Computed values

| Formula | Symmetry | Theory | Result |
|---|---|---|---|
| YMnCoGe2 | I-4m2 | r2SCAN | Drude plasma frequency 0.54 eV; square root of the mean-square Fermi velocity 1.59 ×10⁵ m/s; ρ0λ product 304 ×10⁻¹⁶ Ω m²; minimum plasma frequency 0.46 eV; maximum Drude plasma frequency 0.69 eV; resistivity–mean free path product along the best axis 230 ×10⁻¹⁶ Ω m² |
| La2Rh2Al | Immm | r2SCAN | Drude plasma frequency 3.36 eV; square root of the mean-square Fermi velocity 3.66 ×10⁵ m/s; ρ0λ product 18.4 ×10⁻¹⁶ Ω m²; minimum plasma frequency 2.42 eV; maximum Drude plasma frequency 4.21 eV; resistivity–mean free path product along the best axis 13.4 ×10⁻¹⁶ Ω m² |
| V2Mn2Fe2GeSi | P-4m2 | r2SCAN | Drude plasma frequency 0.78 eV; square root of the mean-square Fermi velocity 2.02 ×10⁵ m/s; ρ0λ product 180 ×10⁻¹⁶ Ω m²; minimum plasma frequency 0.77 eV; maximum Drude plasma frequency 0.80 eV; resistivity–mean free path product along the best axis 174 ×10⁻¹⁶ Ω m² |
| Sc2Zn3 | Cmcm | r2SCAN | Drude plasma frequency 3.80 eV; square root of the mean-square Fermi velocity 4.15 ×10⁵ m/s; ρ0λ product 15.4 ×10⁻¹⁶ Ω m²; minimum plasma frequency 1.65 eV; maximum Drude plasma frequency 5.32 eV; resistivity–mean free path product along the best axis 8.81 ×10⁻¹⁶ Ω m² |
| PdCu3Ga8 | Pm-3m | r2SCAN | Drude plasma frequency 7.21 eV; square root of the mean-square Fermi velocity 10.3 ×10⁵ m/s; ρ0λ product 10.2 ×10⁻¹⁶ Ω m² |
| Sc2Mn3RhSi4 | P-4m2 | r2SCAN | Drude plasma frequency 2.51 eV; square root of the mean-square Fermi velocity 3.26 ×10⁵ m/s; ρ0λ product 28.0 ×10⁻¹⁶ Ω m²; minimum plasma frequency 2.50 eV; maximum Drude plasma frequency 2.52 eV; resistivity–mean free path product along the best axis 26.7 ×10⁻¹⁶ Ω m² |
| MgTaCo2 | Fm-3m | r2SCAN | Drude plasma frequency 3.86 eV; square root of the mean-square Fermi velocity 5.35 ×10⁵ m/s; ρ0λ product 18.2 ×10⁻¹⁶ Ω m² |
| La3YO | Pm-3m | r2SCAN+rVV10 | Drude plasma frequency 4.00 eV; square root of the mean-square Fermi velocity 4.67 ×10⁵ m/s; ρ0λ product 15.4 ×10⁻¹⁶ Ω m² |
| Y2Hf4In3N3 | C2/c | r2SCAN | Drude plasma frequency 2.95 eV; square root of the mean-square Fermi velocity 4.31 ×10⁵ m/s; ρ0λ product 26.4 ×10⁻¹⁶ Ω m²; minimum plasma frequency 1.55 eV; maximum Drude plasma frequency 3.61 eV; resistivity–mean free path product along the best axis 18.4 ×10⁻¹⁶ Ω m² |
| CaLa2Cu2 | P4/mbm | r2SCAN | Drude plasma frequency 2.94 eV; square root of the mean-square Fermi velocity 3.02 ×10⁵ m/s; ρ0λ product 18.5 ×10⁻¹⁶ Ω m²; minimum plasma frequency 2.82 eV; maximum Drude plasma frequency 3.16 eV; resistivity–mean free path product along the best axis 15.5 ×10⁻¹⁶ Ω m² |
| ErGa | Cmcm | r2SCAN | Drude plasma frequency 3.45 eV; square root of the mean-square Fermi velocity 4.42 ×10⁵ m/s; ρ0λ product 19.3 ×10⁻¹⁶ Ω m²; minimum plasma frequency 2.81 eV; maximum Drude plasma frequency 4.00 eV; resistivity–mean free path product along the best axis 14.3 ×10⁻¹⁶ Ω m² |
| Pt3Ag | R-3m | r2SCAN | Drude plasma frequency 6.83 eV; square root of the mean-square Fermi velocity 5.39 ×10⁵ m/s; ρ0λ product 6.50 ×10⁻¹⁶ Ω m²; minimum plasma frequency 4.08 eV; maximum Drude plasma frequency 7.85 eV; resistivity–mean free path product along the best axis 4.86 ×10⁻¹⁶ Ω m² |
| Fe8Al2Si | C2/m | r2SCAN | Drude plasma frequency 5.08 eV; square root of the mean-square Fermi velocity 4.50 ×10⁵ m/s; ρ0λ product 10.9 ×10⁻¹⁶ Ω m²; minimum plasma frequency 4.83 eV; maximum Drude plasma frequency 5.30 eV; resistivity–mean free path product along the best axis 9.46 ×10⁻¹⁶ Ω m² |
| Ag2SbTeSe2 | Cmc2_1 | r2SCAN+rVV10 | Drude plasma frequency 1.52 eV; square root of the mean-square Fermi velocity 2.43 ×10⁵ m/s; ρ0λ product 55.5 ×10⁻¹⁶ Ω m²; minimum plasma frequency 1.04 eV; maximum Drude plasma frequency 1.90 eV; resistivity–mean free path product along the best axis 35.2 ×10⁻¹⁶ Ω m² |
| SrCa4Al5Sn | P-6m2 | r2SCAN | Drude plasma frequency 2.57 eV; square root of the mean-square Fermi velocity 4.23 ×10⁵ m/s; ρ0λ product 34.5 ×10⁻¹⁶ Ω m²; minimum plasma frequency 2.52 eV; maximum Drude plasma frequency 2.66 eV; resistivity–mean free path product along the best axis 33.8 ×10⁻¹⁶ Ω m² |
| Sr4Ca3Pd2 | C2/m | r2SCAN | Drude plasma frequency 1.76 eV; square root of the mean-square Fermi velocity 2.97 ×10⁵ m/s; ρ0λ product 50.6 ×10⁻¹⁶ Ω m²; minimum plasma frequency 1.40 eV; maximum Drude plasma frequency 1.98 eV; resistivity–mean free path product along the best axis 39.7 ×10⁻¹⁶ Ω m² |
| Sr3Zn8Ga3 | C2/m | r2SCAN | Drude plasma frequency 3.93 eV; square root of the mean-square Fermi velocity 5.74 ×10⁵ m/s; ρ0λ product 20.1 ×10⁻¹⁶ Ω m²; minimum plasma frequency 3.36 eV; maximum Drude plasma frequency 4.38 eV; resistivity–mean free path product along the best axis 16.5 ×10⁻¹⁶ Ω m² |
| Ca5LaAg6 | Cmmm | r2SCAN | Drude plasma frequency 4.15 eV; square root of the mean-square Fermi velocity 4.77 ×10⁵ m/s; ρ0λ product 14.8 ×10⁻¹⁶ Ω m²; minimum plasma frequency 3.92 eV; maximum Drude plasma frequency 4.40 eV; resistivity–mean free path product along the best axis 12.9 ×10⁻¹⁶ Ω m² |
| La2Pd5Al3 | Ibam | r2SCAN | Drude plasma frequency 3.08 eV; square root of the mean-square Fermi velocity 3.68 ×10⁵ m/s; ρ0λ product 20.8 ×10⁻¹⁶ Ω m²; minimum plasma frequency 2.74 eV; maximum Drude plasma frequency 3.39 eV; resistivity–mean free path product along the best axis 19.1 ×10⁻¹⁶ Ω m² |
| tantalum phosphide | P-6m2 | r2SCAN | Drude plasma frequency 2.17 eV; square root of the mean-square Fermi velocity 4.44 ×10⁵ m/s; ρ0λ product 50.8 ×10⁻¹⁶ Ω m²; minimum plasma frequency 1.94 eV; maximum Drude plasma frequency 2.56 eV; resistivity–mean free path product along the best axis 37.7 ×10⁻¹⁶ Ω m² |
| CoPt2S4 | Imma | r2SCAN | Drude plasma frequency 2.88 eV; square root of the mean-square Fermi velocity 3.45 ×10⁵ m/s; ρ0λ product 21.7 ×10⁻¹⁶ Ω m²; minimum plasma frequency 2.67 eV; maximum Drude plasma frequency 3.06 eV; resistivity–mean free path product along the best axis 19.7 ×10⁻¹⁶ Ω m² |
| Y3Ru3Zn8 | Immm | r2SCAN | Drude plasma frequency 3.07 eV; square root of the mean-square Fermi velocity 3.68 ×10⁵ m/s; ρ0λ product 20.4 ×10⁻¹⁶ Ω m²; minimum plasma frequency 2.43 eV; maximum Drude plasma frequency 4.06 eV; resistivity–mean free path product along the best axis 11.8 ×10⁻¹⁶ Ω m² |
| Li5Cu4P6 | Immm | r2SCAN | Drude plasma frequency 4.02 eV; square root of the mean-square Fermi velocity 6.39 ×10⁵ m/s; ρ0λ product 20.1 ×10⁻¹⁶ Ω m²; minimum plasma frequency 3.64 eV; maximum Drude plasma frequency 4.58 eV; resistivity–mean free path product along the best axis 15.5 ×10⁻¹⁶ Ω m² |
| Pd3Cu2Au2 | C2/m | r2SCAN | Drude plasma frequency 5.29 eV; square root of the mean-square Fermi velocity 6.89 ×10⁵ m/s; ρ0λ product 13.2 ×10⁻¹⁶ Ω m²; minimum plasma frequency 4.96 eV; maximum Drude plasma frequency 5.83 eV; resistivity–mean free path product along the best axis 12.0 ×10⁻¹⁶ Ω m² |
| Eu3In2O7 | Cmc21 | r2SCAN | Drude plasma frequency 0.28 eV; square root of the mean-square Fermi velocity 0.18 ×10⁵ m/s; ρ0λ product 131 ×10⁻¹⁶ Ω m²; minimum plasma frequency 0.21 eV; maximum Drude plasma frequency 0.36 eV; resistivity–mean free path product along the best axis 89.3 ×10⁻¹⁶ Ω m² |
| CsTi3F9 | C2/m | r2SCAN+U | Drude plasma frequency 1.17 eV; square root of the mean-square Fermi velocity 1.87 ×10⁵ m/s; ρ0λ product 70.7 ×10⁻¹⁶ Ω m²; minimum plasma frequency 0.33 eV; maximum Drude plasma frequency 1.87 eV; resistivity–mean free path product along the best axis 29.0 ×10⁻¹⁶ Ω m² |
| La6Sb3P2Se | C2/m | r2SCAN+rVV10 | Drude plasma frequency 2.65 eV; square root of the mean-square Fermi velocity 6.07 ×10⁵ m/s; ρ0λ product 43.1 ×10⁻¹⁶ Ω m²; minimum plasma frequency 2.46 eV; maximum Drude plasma frequency 2.78 eV; resistivity–mean free path product along the best axis 38.7 ×10⁻¹⁶ Ω m² |
| YRh2Si | P63/mmc | r2SCAN | Drude plasma frequency 3.11 eV; square root of the mean-square Fermi velocity 4.61 ×10⁵ m/s; ρ0λ product 25.9 ×10⁻¹⁶ Ω m²; minimum plasma frequency 1.74 eV; maximum Drude plasma frequency 4.80 eV; resistivity–mean free path product along the best axis 12.2 ×10⁻¹⁶ Ω m² |
| BiMgTeO6 | P-31c | r2SCAN | Drude plasma frequency 2.49 eV; square root of the mean-square Fermi velocity 3.41 ×10⁵ m/s; ρ0λ product 28.8 ×10⁻¹⁶ Ω m²; minimum plasma frequency 2.28 eV; maximum Drude plasma frequency 2.86 eV; resistivity–mean free path product along the best axis 23.1 ×10⁻¹⁶ Ω m² |
| BaC8 | P6/mmm | r2SCAN | Drude plasma frequency 4.74 eV; square root of the mean-square Fermi velocity 7.07 ×10⁵ m/s; ρ0λ product 17.1 ×10⁻¹⁶ Ω m²; minimum plasma frequency 1.60 eV; maximum Drude plasma frequency 5.70 eV; resistivity–mean free path product along the best axis 12.2 ×10⁻¹⁶ Ω m² |
| GdTc2P2 | I4/mmm | r2SCAN | Drude plasma frequency 4.63 eV; square root of the mean-square Fermi velocity 4.99 ×10⁵ m/s; ρ0λ product 12.0 ×10⁻¹⁶ Ω m²; minimum plasma frequency 4.07 eV; maximum Drude plasma frequency 5.59 eV; resistivity–mean free path product along the best axis 8.94 ×10⁻¹⁶ Ω m² |
| K2RhBr2Cl4 | I4/mmm | r2SCAN+rVV10 | Drude plasma frequency 1.40 eV; square root of the mean-square Fermi velocity 1.98 ×10⁵ m/s; ρ0λ product 53.1 ×10⁻¹⁶ Ω m²; minimum plasma frequency 1.30 eV; maximum Drude plasma frequency 1.59 eV; resistivity–mean free path product along the best axis 42.3 ×10⁻¹⁶ Ω m² |